When nickel gallium tin oxide (NiGaSn2O6) (R3) is calculated with BLYP (remark: doubtful: it includes the strain energy of another functional's geometry), the ΔEf is -1.23 eV per atom. We ran DFT (PBEsol) on Y5Sc3As2P6 (R-3m) and found that its ΔEf is -1.58 eV per atom. We ran HSE06 hybrid DFT on copper antimonide (Cu8Sb) (I4/mmm) (remark: doubtful: it includes the strain energy of another functional's geometry) and found that its ΔEf is 0.02 eV per atom. When Mg2Pd3Sn2 (R3m) is calculated with optPBE-vdW (remark: doubtful: it includes the strain energy of another functional's geometry), the ΔEf is -0.60 eV per atom. We ran SOGGA on AlTiSiN (P63mc) (remark: doubtful: it includes the strain energy of another functional's geometry) and found that its ΔEf is -0.54 eV per atom. When Ta3Ir2PdGaAl2 (Amm2) is calculated with DFT (PBEsol), the ΔEf is -0.56 eV per atom. When niobium tin sulfide (NbSn3S8) (C2/m) is calculated with PET-MAD-S 1.6 (machine-learned potential) (remark: doubtful: it includes the strain energy of another functional's geometry), the ΔEf is -0.65 eV per atom. We ran SCAN+rVV10 on TaNbV2Ni12 (Fmm2) (remark: doubtful: it includes the strain energy of another functional's geometry) and found that its ΔEf is -0.26 eV per atom. When tantalum tungsten molybdenum nitride (Ta2WMo3N4) (P4mm) is calculated with r²SCAN+SOC (remark: doubtful: it includes the strain energy of another functional's geometry), the ΔEf is -0.66 eV per atom. We ran DFT-LDA on SnGeSe4 (C2/c) (remark: doubtful: it includes the strain energy of another functional's geometry) and found that its ΔEf is -0.22 eV per atom. When the Ni-Au-Sn compound Ni2AuSn4 (R-3m) is calculated with DFT-LDA (remark: doubtful: it includes the strain energy of another functional's geometry), the ΔEf is -0.29 eV per atom. When sodium nitride (NaN3) (R-3m) is calculated with r²SCAN+rVV10, the ΔEf is -0.17 eV per atom. Experiment gives NaN3 (R-3m) a formation enthalpy of 21.71 kJ/mol (298 K). When bismuth indium oxide (BiInO3) (Pnma) is calculated with r²SCAN+rVV10, the ΔEf is -1.60 eV per atom. When the Li-Ta-Ir-Al compound LiTaIrAl (F-43m) is calculated with HSE06 hybrid DFT (remark: doubtful: it includes the strain energy of another functional's geometry), the ΔEf is -0.83 eV per atom. When aluminum tantalum oxide (AlTaO4) (P21) is calculated with r2SCAN meta-GGA, the ΔEf is -3.14 eV per atom. When the Ba-Pt-Au compound Ba2Pt5Au5 (Pmmm) is calculated with r2SCAN meta-GGA, the ΔEf is -0.57 eV per atom. We ran vdW-DF-cx on the Mg-Sc-Cu compound Mg2ScCu (P4mm) (remark: doubtful: it includes the strain energy of another functional's geometry) and found that its ΔEf is -0.09 eV per atom. When Sc2NiIn (P4/mmm) is calculated with MACE-MPA-0 (machine-learned potential), the ΔEf is -0.47 eV per atom. When ScSiTe3 (P-31m) is calculated with DFT-LDA (remark: doubtful: it includes the strain energy of another functional's geometry), the ΔEf is -0.66 eV per atom. When Ta5VMo4 (P4/mmm) is calculated with r²SCAN+SOC (remark: doubtful: it includes the strain energy of another functional's geometry), the ΔEf is -0.16 eV per atom. We ran SOGGA11 on weberite Ca2Sb2O7 and found that its ΔEf is -1.77 eV per atom. We ran DFT (PBEsol) on the Y-Pd-Cu compound Y5PdCu4 (P4/mmm) and found that its ΔEf is -0.35 eV per atom. When iron gallium germanide (Fe3Ga2Ge4) (Cmcm) is calculated with r2SCAN meta-GGA (remark: doubtful), the ΔEf is 0.11 eV per atom. When Cd2Hg3Se2TeS2 (Pm) is calculated with r2SCAN meta-GGA, the ΔEf is -0.39 eV per atom. When Ti4V3C3N4 (R3m) is calculated with DFT (PBEsol), the ΔEf is -1.21 eV per atom. We ran r²SCAN+rVV10 on lanthanum cobalt carbide (LaCoC2) (Cc) and found that its ΔEf is -0.37 eV per atom. We ran vdW-DF2 on D022 TaNi3 (I4/mmm) (remark: doubtful: it includes the strain energy of another functional's geometry) and found that its ΔEf is -0.27 eV per atom. We ran MS-PBEl on the Ta-Rh compound Ta5Rh (Cmmm) (remark: doubtful: it includes the strain energy of another functional's geometry) and found that its ΔEf is -0.21 eV per atom. When the Sc-Pt-Au-Zn compound Sc4PtAu2Zn (R-3m) is calculated with r2SCAN meta-GGA, the ΔEf is -0.89 eV per atom. We ran HSE06 hybrid DFT on HgPbSSe (P2/m) and found that its ΔEf is -0.33 eV per atom. When indium manganese zirconium sulfide (In2MnZr2S6) (C2/m) is calculated with AM05 (remark: not the ground state; doubtful: it includes the strain energy of another functional's geometry), the ΔEf is -1.03 eV per atom. We ran SevenNet-0 (machine-learned potential) on lithium manganese chloride (LiMnCl3) (R-3) and found that its ΔEf is -1.44 eV per atom.